Computed values

* NiPt2Zn (P4/mmm): WC theoretical band-gap energy 0.0 eV
* ordered In$_{0.25}$Ga$_{0.75}$As$_{0.25}$Sb$_{0.75}$ (Cm, No. 8), at 3 GPa: optB88-vdW DOS near E$_{F}$ (about ±0.2 eV) 0.384 states/eV per atom
* h-boron nitride, at 4 GPa: HSE06+BSE E$_{B}$ of the lowest-lying direct exciton 0.612 eV, energy of the first bright exciton 5.314 eV, index of refraction n at a wavelength of 589 nm accounting for electron-hole attraction 2.231 [lab value: BN (hexagonal (graphite-like), P63/mmc) at ambient pressure: refractive index 1.8 (300 K, infrared); BN (hexagonal, P63/mmc) at ambient pressure: exciton binding energy 130 meV]
* CsTlInNbTe4 (I222): AM05 theoretical band-gap energy 1.2 eV
* SrSiSO6 (P312): PBEsol+D3(BJ) electron effective mass m* 0.63 m_e
* indium gallium aluminum antimonide (InGa$_{3}$Al$_{2}$Sb$_{6}$) (Cm, No. 8): MACE-MPA-0 (machine-learned potential) bulk modulus B 48 GPa
* GaBrCl2 (P1): HSE06+D3 theoretical minimum direct energy gap 4.511 eV
* beta-GaSe (P63/mmc), +2% biaxial strain in the (10-10) plane: PBEsol+D3(BJ) wavenumber of the lowest-lying optical phonon at the Brillouin zone centre (negative if imaginary) 19.20 cm⁻¹
* titanium tin nitride (Ti$_{2}$SnN) (R-3m, No. 166): r²SCAN DOS near E$_{F}$ (about ±0.2 eV) 0.687 states/eV per atom, avg. Fermi velocity v$_{F}$ 3.988 10⁵ m/s
* WAlO4 (Cmmm), -2% biaxial strain in the (001) plane: r²SCAN (remark: without LO-TO splitting) top zone-centre optical mode 938 cm⁻¹
* lead tin telluride (PbSnTe$_{2}$) (Pmmn, No. 59): revM06 theoretical band-gap energy 2.0 eV
* CaIn2Te4 (Cccm): GGA-PBEsol (remark: without LO-TO splitting) top zone-centre optical mode 194 cm⁻¹
* ZrRuFeSn (F-43m): HSEsol bulk modulus B 213 GPa
* MnRhPtAl intermetallic (F-43m, No. 216), at the lattice parameters of MnCoPtAl: r2SCAN+rVV10 DOS near E$_{F}$ (about ±0.2 eV) 0.278 states/eV per atom, avg. Fermi velocity v$_{F}$ 6.795 10⁵ m/s, spin polarisation near the Fermi level 32.17 %, maximum spin magnetic moment on a single atom 3.922 Bohr magnetons
* B$_{7}$NSb$_{6}$ (I-4m2, No. 119): HSE (remark: doubtful) theoretical minimum direct energy gap 0.300 eV
* calcium hafnate (CaHfO$_{3}$) (C2/m, No. 12): r²SCAN (remark: without LO-TO splitting) top zone-centre optical mode 684 cm⁻¹
* ScZn$_{2}$ intermetallic (Cmmm, No. 65): r²SCAN ΔH$_{f}$ -0.4 eV/atom
* Rb2SrMgSb2 (P-4m2): PET-OMAD-S (machine-learned potential) (remark: without LO-TO splitting) top zone-centre optical mode 184 cm⁻¹
* NaInSeTe (R3m, No. 160): GGA-PBEsol ΔH$_{f}$ -0.6 eV/atom
* ZrS$_{2}$Br$_{2}$ (C2/m, No. 12): r2SCAN+D3(BJ)-ATM (remark: doubtful) electron effective mass m* 1.88 m_e
* barium hafnium selenide (BaHfSe$_{3}$) (P-1, No. 2): AM05 (remark: doubtful: the gap is so narrow that the bands may be inverted) electron effective mass m* 0.22 m_e
* ordered Ba$_{0.5}$Ca$_{0.5}$Mo$_{2}$O$_{4}$ (Amm2, No. 38): PET-OMat-S (machine-learned potential) (remark: doubtful: it relaxed to a cell whose proportions differ from the given one's by over 8%) transverse acoustic velocity v$_{T}$ in polycrystalline form 3.208 km/s, elastic Debye temperature θ$_{D}$ 447.9 K
* ordered In$_{0.4}$Ga$_{0.6}$P$_{0.8}$Sb$_{0.2}$ (Cm, No. 8): HSE volume 24 Å³ per atom
* hafnium cadmium carbide (Hf$_{2}$CdC) (R3m, No. 160): GGA-PBEsol volume 17 Å³ per atom